First-principles data

At the RPBE-D3(0) on r2SCAN+rVV10 geometries level, one HF molecule on free-standing monolayer 1H-MoS2 with a hole of one ring (three Mo and three S columns) (dissociated and chemisorbed) (remark: one such state, which may not be the lowest) shows a total m_spin of 0.00 μ_B.